Simulation summary

* c-HfO<sub>2</sub>: PET-MAD-S 1.6 (machine-learned potential) energy relative to the P21/c structure 82.44 meV/atom